Simulation summary

LaPdSn3 (Cmmm) by r²SCAN => ρ 7.69 g/cm3
B2Br3C3Ce6 (P2/m) by r²SCAN => ρ 6.14 g/cm3
C28H24Co2N6O12 (P-1) by r2SCAN+rVV10 => ρ 1.86 g/cm3
AgO3Se (C2/m) by r2SCAN+rVV10 (remark: elastically unstable) => ρ 5.02 g/cm3
Cu3GaGe4Y2 (P-4m2) by r²SCAN => ρ 6.98 g/cm3
IrSi2Y2 (P4/mbm) by r²SCAN => ρ 7.49 g/cm3
YbGa4 (I4/mmm) by r²SCAN => ρ 7.75 g/cm3
NiCo2Se6 (C2/m) by r2SCAN+rVV10 (remark: elastically unstable) => ρ 6.34 g/cm3
VZnSn4 (P4/mcc) by r²SCAN (remark: elastically unstable) => ρ 7.50 g/cm3
Ba2CuNiZn6 (Fm-3m) by r²SCAN => ρ 6.11 g/cm3
Au4Ba2PdSn3 (P-4m2) by r²SCAN => ρ 9.99 g/cm3
AsBa2Rh4Sb3 (P-4m2) by r²SCAN => ρ 8.31 g/cm3
Ba8Sc (I4/mmm) by r²SCAN => ρ 3.54 g/cm3
Bi4Mn6O19 (I23) by r2SCAN+U => ρ 7.53 g/cm3
La2MnPt3Sb4 (P-4m2) by r²SCAN => ρ 10.1 g/cm3
O7Ta2Zn2 (C2/m) by r²SCAN => ρ 6.79 g/cm3
CuNi(CN)4 (Cmcm) by r2SCAN+rVV10 => ρ 2.60 g/cm3
Ir3La3O11 (Pn-3) by r²SCAN => ρ 9.06 g/cm3
Ba2Pd4BiAs3 (P-4m2) by r²SCAN => ρ 8.42 g/cm3
BaFO4Ru (P-1) by r²SCAN => ρ 4.60 g/cm3
Co4Pt (Imma) by r²SCAN (remark: elastically unstable) => ρ 12 g/cm3
Ba4Ru3NbO12 (R-3m) by r²SCAN => ρ 6.87 g/cm3
La3MoO7 (Cmcm) by r2SCAN+U => ρ 6.26 g/cm3
Pt4Si (I4/m) by r²SCAN => ρ 18.1 g/cm3